DFT results

formula	space group	theory	colour parameter L*	a* value	CIELAB b*	C*
Gd2Pd6Si	R-3m, no. 166	DFT (r2SCAN)	79	-3	3	4
Ti4Ru3Rh	Pmmm, no. 47	DFT (r2SCAN)	79	2	-4	5
Pd6InAl	P4/mmm	DFT (r2SCAN)	85	-3	5	6
Sc3AgZn2	P4/mmm, no. 123	DFT (r2SCAN)	74	3	2	4
YZnTe2	Amm2, no. 38	r2SCAN+rVV10	65	1	-2	3
Ca3Mg2Zn2	C2/m, no. 12	DFT (r2SCAN)	90	1	6	6
Sc5ZrAs6	C2/m, no. 12	DFT (r2SCAN)	71	-1	1	2
Y2Sb	I4/mmm, no. 139	r2SCAN+rVV10	65	2	-6	7
Nb2PdSn	Immm, no. 71	DFT (r2SCAN)	78	2	-3	4
PtAg	P-6m2	DFT (r2SCAN)	81	2	7	7
CrNb2Se4	C2/m, no. 12	DFT (r2SCAN)	68	4	1	4
Sr3Pd8Pt	R-3m	DFT (r2SCAN)	80	-1	4	4
La4NBrCl4	C2/m, no. 12	r2SCAN+rVV10	61	19	32	37
NdPt3	Pm-3m	DFT (r2SCAN)	81	-6	-3	7
Dy2NiAs2	P6_3/mmc, no. 194	DFT (r2SCAN)	70	0.00	3	3
Ca3Ag2Au	Cmmm, no. 65	DFT (r2SCAN)	81	-2	7	7
CaRu2GeC	Cmcm, no. 63	DFT (r2SCAN)	72	2	0.00	3
MgPtAl5	P4/mmm, no. 123	DFT (r2SCAN)	89	-3	2	3
CaMg2Ga6	Immm, no. 71	DFT (r2SCAN)	83	-1	-2	2
Sc6Ru5Zn	Immm, no. 71	DFT (r2SCAN)	73	2	5	5
Pd3Cd2In2	R-3m, no. 166	DFT (r2SCAN)	86	3	26	27
Mg2B	R-3m, no. 166	DFT (r2SCAN)	93	-1	0.00	1
SrNiIrZn	R3m, no. 160	DFT (r2SCAN)	73	2	3	4
La2MgIr3Sb4	P-4m2, no. 115	DFT (r2SCAN)	70	1	-2	2